Calculated properties

1. perovskite CaTiO3 with 2 Nd for Ca and 2 Al for Ti in 8 formula units, one quasi-random cell, stress-free, space group Pm, pseudocubic axes a ≤ b ≤ c: PBEsol on r²SCAN+rVV10 geometries (remark: not checked against measurements) average Born effective charge of Nd along the a axis 4.05 e, mean Born charge of neodymium in the b direction 3.83 e, mean cc component of the Born effective charge tensor of Nd 4.06 e, average Born effective charge of Ca along the a axis 2.44 e, mean Born charge of calcium in the b direction 2.62 e, mean cc component of the Born effective charge tensor of Ca 2.51 e